DFT results

* hexagonal AlN [P63mc], (0001) intrinsic stacking fault with ...ABABCACA... stacking, under 3% tensile strain along the plane's normal, counting the work against that constant stress, repeated every 51 Å: r2SCAN (remark: not checked against measurements) calculated band gap narrowing 0.284 eV, valence band edge relative to the perfect crystal's 0.123 eV, conduction band edge relative to the perfect crystal's -0.160 eV
* AlN in the flat-layer P6_3/mmc-type hexagonal structure (planarity imposed), 33.3% of cation sites occupied by Sc, stress-free, one quasi-random Al32Sc16N48 cell: LDA lattice constant a 3.407 Å, lattice constant c 4.230 Å
* Si dangling bond back-bonded to three Si atoms near the HfSiO4/Si(001) interface, 0.6 Å into the Si from interface 1, the upper (001) face of Si against HfSiO4, total charge 0, reaction: Si• + H2 → Si-H + H: HISS (remark: one path at one site in one model; the released atom ends up bonded, not free; the products have a lower arrangement; the same calculation in HSE06 missed its lab check) energy of the final state relative to the neutral dangling bond alone and H2 in the gas 1.07 eV
* reaction Mo((CH3)3CN)* → Mo(CH3C(CH2)(CH3)N)* + H* on Mo/N-terminated β-Mo2N(001): optB88-vdW//rev-vdW-DF2 (remark: this method puts whole depositions too far uphill; the program warned about an electronic state) reaction energy (each species adsorbed separately) 0.10 eV
* Rh(C2H4)2Cp adsorbed on Rh(111) precovered with 5.7 NH per nm², 1.57 nm² cell: optB88-vdW//rev-vdW-DF2 (remark: the same calculation in rev-vdW-DF2 missed its lab check on clean surfaces) formation energy (against Rh(C2H4)2Cp(g)) -1.03 eV
* wurtzite AlN with Zn on 16.7% of the cation sites and Si on 16.7% of the cation sites, (0001) film at +1% biaxial strain, one quasi-random Al32Zn8Si8N48 cell: LDA (remark: the same calculation in HSE06 missed its lab check) calculated band gap (counting any defect levels) 2.72 eV
* hydroxylated m-ZrO2(-111), bridging OH coverage 4.5 nm⁻², reaction O-H* + HfCp(NMe2)3 → O-Hf(NMe2)3* + CpH (HfCp(NMe2)3 = (cyclopentadienyl)tris(dimethylamido)hafnium), 1.33 nm² cell: ωB97M-V//r2SCAN+rVV10 (remark: not checked against measurements; other bonds change too) reaction energy (from the separated reactants to the adsorbed products) -3.11 eV, reaction energy (from the separated reactants to the separated products) -2.48 eV, desorption energy of the gaseous product 0.63 eV
* bare TiN(100) surface, surface Ti atom (bonded to 5 N, and to F of the adsorbate; 0.1 Å above the adsorbate-free surface's top heavy atom) beside reacted hexafluoroacetylacetone (enol) (split into C5H2F5O2 (on Ti) and F (on Ti)), coverage 0.86 per nm²: RPBE ΔSCF on r2SCAN+rVV10 geometries (remark: its lab check passed, but had no case like this; other products may be lower) core-level Ti 2p3/2 binding-energy shift (relative to the substrate's own line) 0.79 eV
* EtI adsorbed on bare RuO2(110), coverage 0.85 per nm², intact: r2SCAN+rVV10 (remark: the slab's magnetism is unchecked; the slab's magnetism is probably much exaggerated) deformation energy of the surface 0.10 eV, deformation energy of the adsorbate 0.07 eV, interaction energy of the deformed adsorbate and surface -1.59 eV, nonlocal dispersion term of the adsorption energy -0.48 eV
* reaction Ru(cyclo[C(CHCH3)CHCHCHCH])(dmpd)* → Ru(dmpd)* + cyclo[C(CHCH3)CHCHCHCH]* on Ru(0001), dmpd: 2,4-dimethylpentadienyl: harmonic transition-state theory on RPBE//rev-vdW-DF2 (remark: the barrier may be far too high, as the path may not begin at the reactant's lowest pose) log10 of the forward rate constant in s⁻¹ (200 °C) 9.2, log10 of the forward rate constant in s⁻¹ (300 °C) 9.9, log10 of the forward rate constant in s⁻¹ (400 °C) 10.4, log10 of the backward rate constant in s⁻¹ (300 °C, per site at unit coverages) 3.5
* neutral Rh atom interacting with a neutral Cd atom in vacuum, lowest electronic state found, relative to the separate atoms: scalar-relativistic ωB97M-V (remark: not checked against measurements) interaction energy (0.8 Å apart) 589.6 eV, interaction energy (0.9 Å apart) 360.8 eV, interaction energy (1 Å apart) 230.9 eV, interaction energy (1.1 Å apart) 150.6 eV, interaction energy (1.2 Å apart) 98.66 eV, interaction energy (1.3 Å apart) 64.63 eV
* gas-phase electron-impact dissociative ionization e + CFBrI → CBrI⁺ + F + 2e: r2SCAN-D4//ωB97X-D3(BJ) (remark: not checked against measurements) thermochemical threshold energy at 0 K 12.69 eV
* cyclo-C(CH2)CHCHCHCH adsorbed on Ir(211): r2SCAN+rVV10//rev-vdW-DF2 (remark: the same calculation in rev-vdW-DF2 missed its lab check on binding energies) harmonic free energy of adsorption at 10 Pa (200 °C) -3.14 eV, harmonic free energy of adsorption at 10 Pa (300 °C) -2.84 eV, harmonic free energy of adsorption at 10 Pa (400 °C) -2.55 eV
* neutral I atom interacting with a neutral Ba atom in vacuum, lowest electronic state found, head-on collision, by centre-of-mass energy: scalar-relativistic MP2 (remark: not checked against measurements) distance of closest approach (at 1 eV) 2.302 Å, distance of closest approach (at 3 eV) 2.206 Å, distance of closest approach (at 10 eV) 1.999 Å, distance of closest approach (at 30 eV) 1.723 Å, distance of closest approach (at 100 eV) 1.358 Å, distance of closest approach (at 300 eV) 1.042 Å
* Al substituting for Co at the coincidence interface of Si-terminated CoSi2(111) with N-terminated WC-type TaN(0001), substituting for Co 0.7 Å from the interface plane, one solute atom per 0.86 nm², matched at 7:12 surface cells, rotated by 10.9°, TaN strained by -2.2% and -2.2%: r2SCAN (remark: not checked against measurements; an idealized interface, with no sites tried inside the TaN; a lower structure may exist; the clean interface may be only metastable; the solute relaxes over 1 Å off that site) segregation energy from a substitutional site in bulk CoSi2 (negative if bound) -2.00 eV
* gaseous FeF(CO)2, name: dicarbonylfluoroiron: ωB97X-D3(BJ) (remark: a ground state's spin is unsure) Fe-F distance 1.804 Å, Fe-C distance (center to ligand) 1.935 Å, C-Fe-C angle 108 degrees, smallest C-Fe-F angle 125 degrees, largest C-Fe-F angle 126 degrees
* a shorted capacitor of polar (Pca21) Hf0.5Zr0.5O2 (001) between Mo(110) electrodes, 6 cation planes thick, ordered alloy, bcc Mo strained to fit the film, abrupt single-domain model, polarization counted from cubic fluorite, at the interface that the polarization points away from: r2SCAN+rVV10 (remark: not checked against measurements) areal density of contacts from the film's Zr to the electrode's Mo 13.9 per nm², shortest length of contacts from the film's Zr to the electrode's Mo 2.93 Å, mean length of contacts from the film's Zr to the electrode's Mo 3.41 Å
* electron-impact ion-pair formation from gas-phase CrOBr3 giving CrBr3⁺ and O⁻: B2GP-PLYP-D3(BJ)//ωB97X-D3(BJ) (remark: not checked against measurements; spin-contaminated; a ground state's spin is unsure) thermochemical threshold energy at 0 K 12.77 eV
* w-InN, interstitial Cl: HSE06 + a hydrogenic model with r2SCAN's band mass (remark: an unsure finite-size correction; a lower state may be missing; this method missed its lab check) transition level above valence band (+1/0) 0.68 eV, transition level below conduction band (+1/0) 0.00 eV
* an isolated pair of neutral Zr and Hg atoms, lowest electronic state found, spin-unrestricted: scalar-relativistic ωB97M-V (remark: unlike r2SCAN's) net number of unpaired spins (0.7 Å apart) 2, net number of unpaired spins (0.8 Å apart) 0.00, net number of unpaired spins (1 Å apart) 2, net number of unpaired spins (2.6 Å apart) 2, net number of unpaired spins (2.8 Å apart) 2
* Mn diffusion along the Σ11 (113)[1-10] symmetric tilt grain boundary in fcc Cu: RPBE (remark: the same calculation in r2SCAN missed its lab check) migration barrier of the pair of substitutional Mn and a vacancy on Cu sites (along [1-10]) 0.43 eV, migration barrier of the pair of substitutional Mn and a vacancy on Cu sites (along [33-2]) 0.83 eV
* Br-substituted bixbyite In2O3(111) (initially bare, 3.4 O nm⁻² replaced, 2 Br for each), 1.78 nm² cell: RPBE//r2SCAN+rVV10 (remark: a rebuilt layer, which a real surface needn't reach) shift of the vacuum level from the unmodified surface (against the potential deep in the slab) 1.08 eV
* step Mo(CH2CHCH2)* + O* ⟶ CH2CH(CH2)O* + Mo* on the Mo(321) slab: RPBE//rev-vdW-DF2 (remark: the saddle is only one stage's, and another may be higher; DFT didn't follow the whole path) activation barrier from the separately adsorbed reactants 2.82 eV
* I atom elimination from MoI3 upon gas-phase electron capture to leave the MoI2⁻ anion: ωB97M-V//ωB97X-D3(BJ) (remark: not checked against measurements) thermochemical threshold energy at 0 K -0.51 eV
* HNMe2 adsorbed on hydroxylated wurtzite ZnO(0001), with 5.6 bridging OH per nm², coverage 0.92 per nm², intact: r2SCAN+rVV10 (remark: not checked against measurements; the slab has an unscreened polarization field; a bond of the surface opens) adsorption energy (negative if bound) -1.13 eV
* am-InGaZnO4, Ga atom (neighbours O at 1.85, 1.85 and 1.90 Å; H at 1.60 Å; nearest metal Zn at 3.05 Å; 1.6 Å from the defect) at an O vacancy holding one H (charge +1; as H on metal; the missing O was bonded to 1 Ga and 2 Zn; nearest metals Ga at 1.7 Å, Zn at 2.2 Å, Zn at 2.3 Å, Ga at 3.2 Å and Ga at 3.4 Å): r2SCAN (remark: not checked against measurements; a learned potential made the glass; without the cell's charged background, about 0.2 eV higher per unit of positive charge; with the core hole its sign may differ) initial-state Ga 1s binding-energy shift (relative to its element's mean in the defect-free film) 0.19 eV, initial-state Ga 1s binding-energy shift (relative to the same atom without the defect) 0.52 eV
* an O vacancy with added 2 Cl near the interface of amorphous SiO2 on amorphous InGaZnO4, 0.8 Å into the amorphous InGaZnO4 from interface 1: HSE06 (remark: one site in one model; a lower structure may be missing; includes a wider rearrangement of the stack; its depth differs with its charge; not checked against measurements) binding energy (positive if bound) relative to 2 free Cl atoms (charge +2 before and after) 1.66 eV, binding energy (positive if bound) relative to 2 free Cl atoms (Fermi level at the VBM of amorphous InGaZnO4) 1.66 eV
* FeI2(CO)⁻ formation from gaseous FeI2(CO)2 by electron-induced dipolar dissociation with loss of CO⁺: PBE0-D3(BJ)//ωB97X-D3(BJ) (remark: not checked against measurements; a ground state's spin is unsure) thermochemical threshold energy at 0 K 11.83 eV
* 4H-SiC, substitutional Fe on the Si site, 4H polytype, charge +1, spin 3/2, on the hexagonal site of Si, about C3v symmetry, nucleus: C with 4 Si at 1.88 to 1.90 Å, 4.77 Å from the atom with the most spin, mean of 3 alike: HSE06 (remark: the ground state is unsure) isotropic ¹³C hyperfine coupling a 1.76 MHz, axial ¹³C hyperfine coupling b (A∥ = a + 2b) -0.21 MHz, net spin on the atom (in its Voronoi cell) -0.004 electrons, net p spin on the atom (in its PAW sphere) -0.004 electrons
* layer of O adatoms on the Al-terminated (110) surface of Al3Ta, 1.4 nm² cell: r2SCAN+rVV10//rev-vdW-DF2 (remark: not checked against measurements) mean formation energy per adsorbate (0.7 per nm², against O2(g)) -4.07 eV
* Si(111) with every atop Si site capped by one H atom, ordered monolayer of the alkyne C10H18 (Si-H* + R-C≡CH → Si-CH=CHR*, R = octyl), 3.91 molecules per nm², 2 per cell: BEEF-vdW on rev-vdW-DF2 geometries (remark: this kind of calculation missed its lab check; such changes were mostly too negative) change in work function on coating (the step in the vacuum level, with no band bending) -0.97 eV
* the reaction 2 Ru(dmbd)(CO)3(g) + 3 SiHCl3(g) → Ru2Si3(s) + 6 C2H2(g) + 6 CO(g) + H2(g) + 9 HCl(g), dmbd: 2,3-dimethylbutadiene: CCSD(T) with measured sublimation enthalpies and rev-vdW-DF2's formation energy of the solid reaction enthalpy at 298 K 20.40 eV